DFT results

In2SbI, substitutional Se impurity at the I site in a sheet, 25% Se-doped; r2SCAN (remark: doubtful: the moment doesn't fit the electron count, so bands are partly filled on this k-mesh); net spin magnetic moment per cell 0.556 μ_B; highest spin magnetic moment among all atomic sites 0.062 μ_B
ZnMgCl4 (P-4m2), substitutional Se impurity at the Cl site (next to 2 Zn), 12.5% Se-doped; rev-vdW-DF2; net spin magnetic moment per cell 1 μ_B; highest spin magnetic moment among all atomic sites 0.514 μ_B
AgNO3 (R3c), substitutional Cd impurity at the Ag site, 12.5% Cd-doped; LDA (remark: doubtful: the moment doesn't fit the electron count, so bands are partly filled on this k-mesh); net spin magnetic moment per cell 0.703 μ_B; highest spin magnetic moment among all atomic sites 0.044 μ_B
VMnLiO4 (Cmcm), substitutional N impurity at the O site (4-fold site), 12.5% N-doped; PBE+U (remark: not the ground state); net spin magnetic moment per cell 9 μ_B; highest spin magnetic moment among all atomic sites 4.289 μ_B
SrMg2FeH8 (P-3m1), Bi substituting for Mg, 1 in 6; PBE (remark: doubtful); net spin magnetic moment per cell 0.333 μ_B; highest spin magnetic moment among all atomic sites 0.064 μ_B
Co3CrSi4 (R3), neutral missing Co atom, 32 atoms/cell; r2SCAN (remark: doubtful); net spin magnetic moment per cell 10.22 μ_B
In2TeSe (R3m), substitutional Zn impurity at the In site (next to 1 In and 3 Te), 12.5% Zn-doped, at a (0001) biaxial strain of -4.5% (ordered structure's axes); LDA (remark: doubtful); net spin magnetic moment per cell 0.000 μ_B; highest spin magnetic moment among all atomic sites 0.000 μ_B
GeSi5N8 (I-4), neutral missing N atom (next to 1 Ge and 2 Si), 28 atoms/cell; LDA; net spin magnetic moment per cell 0.999 μ_B; highest spin magnetic moment among all atomic sites 0.269 μ_B
hexagonal Y2O3 (P-3m1), neutral H interstitial, 30 atoms/cell; r2SCAN; net spin magnetic moment per cell 1 μ_B; highest spin magnetic moment among all atomic sites 0.201 μ_B
LaYTa2O8 (P2), P substituting for O (site 2 of 4), 1 in 16; PBE; net spin magnetic moment per cell 1 μ_B; highest spin magnetic moment among all atomic sites 0.368 μ_B
Bi2Sb2S3Te3, neutral missing Te atom (site 2 of 3) in a sheet, 20 atoms/cell; r2SCAN (remark: doubtful); net spin magnetic moment per cell 0.222 μ_B; highest spin magnetic moment among all atomic sites 0.072 μ_B
Ge3Si3N8 (Pm), neutral missing Si atom (site 1 of 3), 28 atoms/cell; rev-vdW-DF2; net spin magnetic moment per cell 3.999 μ_B; highest spin magnetic moment among all atomic sites 0.654 μ_B
ZrSiC2 (R3m), neutral missing Si atom, 28 atoms/cell; LAK (remark: doubtful: the moment doesn't fit the electron count, so bands are partly filled on this k-mesh); net spin magnetic moment per cell 2.445 μ_B; highest spin magnetic moment among all atomic sites 0.294 μ_B
Ga3AlP2As2 (R3m), neutral P interstitial, 32-atom cell; PBE (remark: doubtful: the moment doesn't fit the electron count, so bands are partly filled on this k-mesh); net spin magnetic moment per cell 0.633 μ_B; highest spin magnetic moment among all atomic sites 0.146 μ_B
NbTaLi2O6 (R3), neutral missing Nb atom, 40 atoms/cell; WC; net spin magnetic moment per cell 5 μ_B; highest spin magnetic moment among all atomic sites 0.994 μ_B
Sn4SSe7 (P3m1), substitutional As impurity at the Se site (site 5 of 7), 1-in-21 replacement; PBE+D3(BJ) (remark: doubtful); net spin magnetic moment per cell 0.189 μ_B; highest spin magnetic moment among all atomic sites 0.030 μ_B
In2Ba3O5F2 (I4/mmm), substitutional Ti impurity at the In site, 1-in-4 replacement; PBEsol (remark: doubtful); net spin magnetic moment per cell 0.124 μ_B; highest spin magnetic moment among all atomic sites 0.041 μ_B
scheelite SrWO4 (I41/a), neutral W vacancy, 24-atom cell; PBE; net spin magnetic moment per cell 6 μ_B; highest spin magnetic moment among all atomic sites 1.484 μ_B
Cd3S2Se (P3m1), As substituting for S (site 2 of 2), 1 in 8; r2SCAN (remark: doubtful: the moment doesn't fit the electron count, so bands are partly filled on this k-mesh); net spin magnetic moment per cell 0.782 μ_B; highest spin magnetic moment among all atomic sites 0.231 μ_B
CrF3 (R-3c), substitutional Zn impurity at the Cr site, 12.5% Zn-doped; r2SCAN; net spin magnetic moment per cell 20 μ_B; highest spin magnetic moment among all atomic sites 2.846 μ_B
Mg2B2O5 (P-1), substitutional Ga impurity at the Mg site (site 2 of 2), 12.5% Ga-doped; PBE+D3(BJ); net spin magnetic moment per cell 0.980 μ_B; highest spin magnetic moment among all atomic sites 0.696 μ_B
Mo2S2SeTe (P3m1), Sb substituting for Mo (site 4 of 4), 1 in 12; r2SCAN+rVV10 (remark: doubtful); net spin magnetic moment per cell 0.384 μ_B; highest spin magnetic moment among all atomic sites 0.133 μ_B
SnMg2GeO6 (R3), substitutional Bi impurity at the Ge site, 1-in-4 replacement; mBJ; net spin magnetic moment per cell 1 μ_B; highest spin magnetic moment among all atomic sites 0.189 μ_B
Al5P3As2 (I-4m2), neutral As vacancy, 50-atom cell; LDA; net spin magnetic moment per cell 0.946 μ_B; highest spin magnetic moment among all atomic sites 0.044 μ_B